With DD-r2SCAN, we obtain for interstitial Fe in beta-Si3N4 (space group P63/m) (net spin 3 μB at charge +1 and 2 μB at charge 0) (remark: such values missed their lab check) a vertical luminescence energy for conduction-band electron capture, initial defect charge +1 of 0.90 eV, a vertical photoionisation energy for electron release from charge state 0 of 2.00 eV, a vertical optical emission energy, defect to valence band, charge 0 before capture of 4.95 eV and an E_opt (vertical), hole photoionization to the valence band from charge +1 of 6.05 eV.